Crystal	Symmetry	Method	Density of states within about 0.4 eV of the Fermi energy [states/eV per atom]
Sr3Pd7Ag2	C2/m	r2SCAN+rVV10	0.374
Nb5Cu4Si4	I4/m	r2SCAN+SOC	0.313